Calculated properties

According to hybrid DFT (HSE06), cubic F6Rb3Sc [Fm-3m] has a calculated direct gap Eg,dir of 8.191 eV and a median energy of optical transitions of 18.15 eV.
According to DFT (r2SCAN), orthorhombic BaHg4Sr2 [Immm] has a largest Ba–ligand distance in the first coordination shell of 3.843 angstrom.